Simulation summary

| Crystal | Case | Theory | Remark | Result |
|---|---|---|---|---|
| a-SiO2 slab with 4.1 surface OH per nm² | reaction O-[C3H9Si]* + HfI4 → O-HfI3* + [C3H9Si]I at a full inhibitor layer of (dimethylamino)trimethylsilane (bound by SiMe3(NMe2) + H* → SiC3H9* + C2H7N; 2.8 per nm²), lateral cell area 1.45 nm², under 10 Pa of gas | transition-state theory on r²SCAN+rVV10 | not checked against measurements; one patch of a glass that a learned potential made; the slab has a lower form; with estimated vibrations | log₁₀ of the net reaction rate per surface site (s⁻¹) at 150 °C, side reactions ignored -20.0; log₁₀ of the net reaction rate per surface site (s⁻¹) at 250 °C, side reactions ignored -16.4; log₁₀ of the net reaction rate per surface site (s⁻¹) at 350 °C, side reactions ignored -13.9 |
| a-Si3N4 surface bearing 4.3 NH2 groups and 4.3 NH groups per nm² | reaction [C4H11N]* + MoO2Cl2 → [C4H11N]·MoO2Cl2 at a full inhibitor layer of butylamine (bound by BuNH2 → C4H11N*; 1.7 per nm²), less one molecule per cell,, lateral cell area 1.16 nm², under 10 Pa of gas | transition-state theory on rev-vdW-DF2//r²SCAN+rVV10 | not checked against measurements; its edge-sharing tetrahedra may be unusually reactive; one patch of a glass that a learned potential made; the reference layer relaxed to a lower form; the slab has a lower form; with estimated vibrations | log₁₀ of the net reaction rate per surface site (s⁻¹) at 250 °C, side reactions ignored -5.7; log₁₀ of the net reaction rate per surface site (s⁻¹) at 400 °C, side reactions ignored -4.3; log₁₀ of the net reaction rate per surface site (s⁻¹) at 550 °C, side reactions ignored -3.5 |
| a-Al2O3 slab with 7.2 surface OH per nm² | reaction O-[C3H9Si]* + MoO2Cl2 → O-MoO2Cl* + [C3H9Si]Cl at a full inhibitor layer of hexamethyldisilazane (bound by SiMe3(NHSiMe3) + H* → SiC3H9* + SiC3H11N; 2.7 per nm²), less one molecule per cell,, lateral cell area 1.11 nm², under 10 Pa of gas | transition-state theory on ωB97M-V//r²SCAN+rVV10 | not checked against measurements; one patch of a glass that a learned potential made; the slab has a lower form; with estimated vibrations | log₁₀ of the net reaction rate per surface site (s⁻¹) at 250 °C, side reactions ignored -4.3; log₁₀ of the net reaction rate per surface site (s⁻¹) at 400 °C, side reactions ignored -3.7; log₁₀ of the net reaction rate per surface site (s⁻¹) at 550 °C, side reactions ignored -3.3 |
| bare TiN(100) | reaction MoCl5 → MoCl4* + Cl* at a full inhibitor layer of pyridine (bound by pyridine → C5H4N* + ½ H2; 4.5 per nm²), 1.78 nm² cell, gas at 10 Pa | transition-state theory on rev-vdW-DF2//r²SCAN+rVV10 | not checked against measurements; each molecule is taken to wait as the bound ion; from a constrained structure, not a true saddle; its electronic state is in doubt; the adsorbed precursor is ionized, so this holds only at about one per cell; the product can fall back, so it assumes a further step that takes 1 s; the top may be a constrained point on the way into the layer; with estimated vibrations | log₁₀ of the net reaction rate per surface site (s⁻¹) at 250 °C, side reactions ignored -2.5; log₁₀ of the net reaction rate per surface site (s⁻¹) at 400 °C, side reactions ignored -2.5; log₁₀ of the net reaction rate per surface site (s⁻¹) at 550 °C, side reactions ignored -4.0 |